Ba3Mn2O8 (barium hypomanganate) (No. 166) by r2SCAN+U => magnetic moment 0.00 Bohr magnetons per atom
Cs2TlCuF6 (C2/m) by r2SCAN meta-GGA => magnetic moment 0.00 Bohr magnetons per atom